Task: estimate the DFT-HSE06 result for SrInAgSSe2 in Cmcm (remark: doubtful: it includes the strain energy of another functional's geometry).
Answer: formation energy -0.98 eV per atom

Task: estimate the DFT-PBEsol result for TaTi5Fe4Cu2 in I4/mmm (remark: doubtful: the average over energy may be far from the value at the Fermi level itself, and can even change the other way).
Answer: density of states within about 0.4 eV of the Fermi level 0.916 states/eV per atom

Task: estimate the DFT-r2SCAN result for monoclinic Ca8Ni3Pb in No. 6.
Answer: density of states within about 0.4 eV of the Fermi level 0.802 states/eV per atom

Q: What does DFT-PBEsol give for tetragonal YPd5S in No. 123 (remark: without LO-TO splitting)?
A: The highest zone-center phonon is 271 cm⁻¹.